Calculated properties

We ran PET-MAD-S 1.6 (machine-learned potential) on a neutral Si-on-Ge antisite (site 2 of 4) in GeSi2 (P3m1) (48-atom cell, Ge-rich) and found that its formation energy is -0.02 eV. We ran optB88-vdW on a neutral N monovacancy (site 4 of 4) in titanium niobium nitride (Ti₇NbN₈) (#12) (32-atom cell, from the pure elements) (remark: doubtful: it includes the strain energy of another functional's geometry) and found that its formation energy is 2.63 eV. When neutral Cu on the Li site in rubidium lithium copper telluride (RbLiCu₂Te₂) (#164) (24-atom cell, from the pure elements) is calculated with PET-OMat-S+D3(BJ) (machine-learned potential), the formation energy is 1.92 eV. We ran RPBE on neutral Ta on the Y site in yttrium tantalum oxide (YTaO₄) (#4) (24-atom cell, from the pure elements) (remark: doubtful: it includes the strain energy of another functional's geometry) and found that its formation energy is 4.52 eV. We ran PET-OMat-S (machine-learned potential) on a neutral Al vacancy in zinc-blende AlAs (F-43m) (54-atom cell, Al-rich) and found that its formation energy is 3.92 eV. When a neutral As-on-In antisite in AlIn3SbAs3 (R3m) (32-atom cell, from the pure elements) is calculated with PET-MAD-S 1.6 (machine-learned potential), the formation energy is 1.75 eV. We ran PBE on a neutral Si vacancy (site 5 of 6) in Ge2Si3 (R3m) (40-atom cell, Si-rich) and found that its formation energy is 2.17 eV. When a neutral N monovacancy (site 4 of 4) in scandium indium nitride (Sc₅InN₆) (#65) (24-atom cell, from the pure elements) is calculated with PET-OMat-S (machine-learned potential), the formation energy is 1.90 eV.